Task: estimate the harmonic transition-state theory on r2SCAN+rVV10//rev-vdW-DF2 result for (CH<sub>3</sub>)<sub>3</sub>CNH<sub>2</sub>* → CH<sub>3</sub>C(CH<sub>2</sub>)(CH<sub>3</sub>)NH<sub>2</sub>* + H* on Rh(111) precovered with 9.9 F/nm² (surface cell area 1.01 nm²) (remark: the same calculation in rev-vdW-DF2 missed its lab check on clean surfaces' barriers; the slab's lower magnetic state isn't used; may be too fast, as any rise to the separated fragments isn't counted).
Answer: 200 °C forward rate constant, log10(k/s⁻¹) 8.2, 300 °C forward rate constant, log10(k/s⁻¹) 9.0 and 400 °C forward rate constant, log10(k/s⁻¹) 9.5

Task: estimate the harmonic transition-state theory on r2SCAN+rVV10//rev-vdW-DF2 result for the reaction HI* → H* + I* on Ru(0001) precovered with 1.3 PhEt per nm² (1.59 nm² cell, PhEt: ethylbenzene) (remark: the same calculation in rev-vdW-DF2 missed its lab check on clean surfaces' barriers).
Answer: 200 °C forward rate constant, log10(k/s⁻¹) 10.9, 300 °C forward rate constant, log10(k/s⁻¹) 11.2, 400 °C forward rate constant, log10(k/s⁻¹) 11.5 and log10 of the reverse rate constant in s⁻¹ at 300 °C, per site at unit coverages -9.4